First-principles data

According to r2SCAN meta-GGA, SScTe (Cmcm) has a ħω_p of 3.6 eV, a square root of the mean-square Fermi velocity of 0.71 ×10⁶ m/s, a logarithmic average phonon frequency ω_log of 15 meV, a coupling-weighted RMS phonon energy of 20 meV, an Eliashberg function moment 2∫ω α²F(ω) dω of 130 meV² and a median phonon energy weighted by α²F(ω)/ω of 15 meV. At the r2SCAN+rVV10 level, NiO₂Rb₃ (P4₂/mnm) (remark: without LO-TO splitting) shows an ω_max(Γ) of 674 cm-1.